Calculated properties

| compound | space group | system | functional | remark | result |
|---|---|---|---|---|---|
| YThSi2 | C2/c | (001) surface | r2SCAN meta-GGA | on (001), next to Si, Th and Y | barrier to splitting adsorbed N2 in r2SCAN 0.38 eV; energy of N2's fragments side by side in r2SCAN -3.02 eV |
| Fe2Ga | Pnma | (210) surface | r2SCAN meta-GGA | on (210), next to Fe | barrier to splitting adsorbed N2 in r2SCAN 1.85 eV; barrier to splitting gaseous N2 in r2SCAN 1.25 eV; transition-state energy for splitting N2 in r2SCAN 1.250 eV |
| ScTiGa4 | I-4m2 | (001) surface | r2SCAN meta-GGA | on the Sc side of (001), next to Ga and Sc | barrier to splitting adsorbed N2 in r2SCAN 0.50 eV; energy of N2's fragments side by side in r2SCAN -2.41 eV |
| Ti2Ru5OsAl4 | P-3m1 | (11-20) surface | r2SCAN meta-GGA | on (11−20), next to Os, Ru and Ti | barrier to splitting adsorbed N2 in r2SCAN 1.13 eV; transition-state energy for splitting N2 in r2SCAN -0.46 eV |
| Li24CuZn7P4 | P3m1 | (0001) surface | r2SCAN meta-GGA | on the first side of (0001), next to Cu, Li and Zn | barrier to splitting adsorbed N2 in r2SCAN 0.91 eV; transition-state energy for splitting N2 in r2SCAN -0.08 eV; energy of N2's fragments side by side in r2SCAN -0.96 eV |
| Sm2Ru2Sn | C2/c | (11-1) surface | r2SCAN meta-GGA | on (11−1), next to Ru and Sm | barrier to splitting adsorbed N2 in r2SCAN 1.26 eV; energy of N2's fragments side by side in r2SCAN -2.27 eV |
| ErIr3B | Pm-3m | (111) surface | r2SCAN meta-GGA | on (111), next to Er and Ir | barrier to splitting adsorbed N2 in r2SCAN 1.45 eV; barrier to splitting gaseous N2 in r2SCAN 0.78 eV; energy of N2's fragments side by side in r2SCAN -0.29 eV; transition-state energy for splitting N2 in r2SCAN 0.78 eV |